First-principles data

HSE06 ΔSCF on r²SCAN+rVV10 geometries predicts that an Ir atom (in C10H14IrO4; bonded to 3 O, and to 3 O of the surface) of the adsorbed product of the step O-H* + Ir(acac)3 → O-Ir(acac)2* + Hacac on hydroxylated α-Al2O3(0001) (15.3 bridging OH/nm²) (adsorbate coverage of 0.73 per nm²) (remark: not checked against measurements; the product may have lower forms; less sure for a transition metal in a compound) has a core-level Ir 4f7/2 binding-energy shift (relative to Ir bonded to 6 O in gaseous Ir(acac)3) of -1.03 eV.